Calculated properties

Within HSE06, a carbon interstitial defect in wurtzite AlN (q = -2) (remark: from a small supercell, whose images affect the defect strongly) is found to have an on-site force constant of C along the softest direction of 17.5 eV/Å², a middle eigenvalue of the on-site force-constant matrix of C of 22.6 eV/Å² and an on-site force constant of C along the stiffest direction of 44.6 eV/Å².
Within r2SCAN, carbon at the hafnium position in monoclinic HfO2 (space group No. 14) (-4 charge state, C relaxes to an interstitial-like position next to the vacated site) is found to have an on-site force constant of C along the softest direction of 11.6 eV/Å², a middle eigenvalue of the on-site force-constant matrix of C of 22.5 eV/Å² and an on-site force constant of C along the stiffest direction of 33.0 eV/Å².